DFT results

cubic cesium zirconium iodide / MACE-MPA-0 (machine-learned potential) / isotropic aggregate V_P 1.568 km s⁻¹ / transverse elastic wave velocity in the polycrystal 0.868 km s⁻¹ / elastic Debye temperature θ_D 78.97 K